Al on Ga's site with added H near the interface of amorphous Al2O3 on β-Ga2O3(-201), at a depth of 0.5 Å inside the β-Ga<sub>2</sub>O<sub>3</sub>, measured from interface 1 | DFT (r2SCAN) (remark: one site in one model; not checked against measurements) | binding energy (positive if bound) relative to interstitial H 4.3 Å into the β-Ga2O3 (Fermi level at the VBM of β-Ga2O3): 0.19 eV | binding energy (positive if bound) relative to interstitial H 4.3 Å into the β-Ga2O3 (Fermi level at mid-gap of β-Ga2O3): 0.19 eV | binding energy (positive if bound) relative to interstitial H 4.3 Å into the β-Ga2O3 (Fermi level at the CBM of β-Ga2O3): 0.19 eV
CH<sub>3</sub>OH adsorbed on a Ru(10-15) slab already carrying 2.4 Me-amd per nm², 1.69 nm² cell, Me-amd: N,N'-dimethylacetamidinate | RPBE//rev-vdW-DF2 (remark: the same calculation in rev-vdW-DF2 missed its lab check on clean surfaces) | surface binding energy of the adsorbate, E<sub>b</sub> (negative if bound): 0.27 eV
β-trisilicon tetranitride, complex of titanium at the silicon position and carbon at the silicon position, charge +1, spin 1/2, about C1 symmetry, nucleus: N with 3 Si at 1.74 to 1.75 Å, 2.81 Å from the atom with the most spin | r²SCAN on HSE06 geometries | ¹⁴N nuclear quadrupole coupling constant: -1.83 MHz | spin-up minus spin-down electron count in the atom's Voronoi cell: 0.066 electrons
MgZnO<sub>2</sub>, Pmc2₁ phase, with 12.5% of Mg replaced by Nb (2.6 × 10^21 cm^-3), neutral dopants arranged periodically in an ordered alloy, fixed undoped r2SCAN cell, without spin-orbit interaction | DFT (r2SCAN) (remark: not checked against measurements) | electron–dopant scattering potential (rms matrix element × cell volume) for states 0.96 Å⁻¹ apart and 1.88 eV from the band edge: 21 eV Å³
a single Bi adatom at a close-packed step of Rh(100) | r²SCAN+rVV10 (remark: the program warned about an electronic state; the slab's magnetism may be an artefact) | ΔE(terrace → step foot): -0.202 eV
P_Si at the coincidence-site interface between C54 TiSi<sub>2</sub>(001) and WC-structure TaN(0001) terminated by Ta, solute coverage of one atom per 1.38 nm², surface unit cells matched 7:19, relative rotation 4.2°, -1.2% and -1.8% strain on TaN, a < b < c setting | RPBE (remark: the same calculation in r2SCAN missed its lab check; an idealized interface, with no sites tried inside the TaN; the conductor would break within itself first) | free-surface minus interface segregation energy per solute atom (Rice-Wang, negative = embrittling), with the solute on the TiSi<sub>2</sub> fracture surface: 0.09 eV
gas-phase dissociative ionization e⁻ + InH(NMe2)2 → InH(NMe2) + NMe2⁺ (rearranged) + 2 e⁻ | B2GP-PLYP-D3(BJ)//ωB97X-D3(BJ) (remark: not checked against measurements) | thermochemical reaction threshold ΔE(0 K): 8.24 eV
Sb atom occupying an Ta site in amorphous Ta<sub>39</sub>Al<sub>14</sub>N<sub>47</sub>, averaged over sites | DFT (r2SCAN) (remark: a learned potential made the glass) | net Bader charge of Sb: -0.18 e | QTAIM atomic volume of Sb: 22.6 Å3 | local moment on the Sb atom: 0 μ_B | nearest-neighbour distance from Sb: 2.33 Å
GaF<sub>3</sub>(01-12) carrying one additional GaF<sub>3</sub> formula unit, reaction Ga(OCH3)2* + F* + CH3OH(g) → Ga(OCH3)3* + HF(g) at the added Ga atom (originally bonded to 6 F), 2.01 nm² supercell | ωB97M-V//r²SCAN+rVV10 (remark: not checked against measurements) | ΔE<sub>uptake</sub> of the ligand: -0.15 eV
OH/H-terminated Ge(100)-(2×1) (one of each per dimer, all OH on the same side of the dimer row), N atom (in F2N; bonded to 2 F, and to Ge of the surface) of reacted NF3 (split into F2N (on Ge) and F (on Ge)), surface coverage 0.78 nm⁻² | r²SCAN on r²SCAN+rVV10 geometries (remark: other products may be lower) | Bader charge on N in the ground state: 0.09 e
amorphous Zr<sub>2</sub>Al<sub>2</sub>O<sub>7</sub> network, reaction Zr-O + NH3 → Zr-NH2 + H-O of one molecule with one Zr-O bond, one typical site: 2.02 Å bond, attacked Zr with 7 O neighbors, leaving O with 1 Al and 2 Zr neighbors, angles to the bond 106° and 121° | PBE0-D3(BJ) on r²SCAN+rVV10 geometries (remark: the same calculation in r2SCAN+rVV10 missed its lab check on reaction energies; a learned potential made the glass; other bonds change too; the search is unsure in glasses with a metal; the attacked bond doesn't fully break; includes a lasting rearrangement of the glass) | ΔE<sub>rxn</sub> (vs. free molecule + empty glass, negative = favourable): 1.77 eV
reaction MoH2(cyclo[CCHCHCHCH])(Cp)* → MoH2(Cp)* + cyclo[CCHCHCHCH]* on Si-terminated hexagonal MoSi2(10-11) | harmonic transition-state theory on optB88-vdW//rev-vdW-DF2 (remark: the same calculation in rev-vdW-DF2 missed its lab check on barriers) | log10 of the forward rate coefficient in s⁻¹ at 200 °C: 10.2 | log10 of the forward rate coefficient in s⁻¹ at 300 °C: 10.7 | log10 of the forward rate coefficient in s⁻¹ at 400 °C: 11.0 | common logarithm of the rate constant of the back reaction in s⁻¹ per site, at 300 °C and unit coverages: 4.3
LiF (100), ligand transfer F* + SiH4 → H* + SiH3F, which hands H to a top Li atom (originally bonded to 5 F), 1.18 nm² supercell | HSE06-D3(BJ)//r²SCAN+rVV10 (remark: r2SCAN+rVV10 missed its lab check on barriers; no saddle was found; the product has a lower form) | intrinsic activation energy (relative to the adsorbed reactant): 3.74 eV | overall energy barrier, desorption included (largest energy rise from any state to any later state): 3.74 eV
2H-MoSe2 (P63/mmc) with S on 1% of the Se sites (3.2×10²⁰ cm⁻³), bulk layered crystal, periodic array of neutral dopants, at the undoped r2SCAN+rVV10 lattice, no spin-orbit coupling | r²SCAN on r²SCAN+rVV10 geometries (remark: not checked against measurements) | E<sub>c</sub>(0.25 of K→H) − E<sub>CBM</sub> in the undoped host: 0.179 eV | doping-induced change in the separation from the CB minimum of the conduction valley at 0.25 of the way from K to H: -0.010 eV | depth of the valence valley at K below the valence band edge in the undoped host: 0.323 eV | change upon doping in how far the K valence valley lies below the VBM: 0.007 eV
gas-phase dissociation TaO(OH)(OtBu)2 → Ta(OH)(OtBu)2 + O | B2GP-PLYP-D3(BJ)//ωB97X-D3(BJ) (remark: not checked against measurements) | 0 K bond dissociation energy: 8.08 eV
otherwise bare GaN(10-10), reaction NH3(g) + CH3* → NH2* + CH4(g) (exchange with a surface group; the molecule's H atom bonds to the surface group's C atom, and the rest of the molecule stays on the surface) at a surface In atom next to N, neighbouring N atom carrying H, lateral cell area 1.32 nm² | ωB97M-V//r²SCAN+rVV10 (remark: not checked against measurements) | activation barrier from the adsorbed state: 1.76 eV | apparent barrier referenced to separated reactants: 0.15 eV | E<sub>b</sub>,rev referenced to the adsorbed products: 1.04 eV